Q: What does HSE06 on r²SCAN geometries give for a Ga atom (bonded to 4 O at 1.80 to 1.90 Å) in amorphous indium-gallium oxide (1:5 In:Ga) (quenched sample no. 8, free of defects) (remark: such values missed their lab check; a learned potential made the glass)?
A: The ⁷¹Ga NMR quadrupolar coupling parameter C_Q is 19.1 MHz.